ZrNi4P2 in P42/mnm, W substituting for Zr, 1 in 4; rev-vdW-DF2; DOS within ~0.4 eV of EF 0.696 states/eV per atom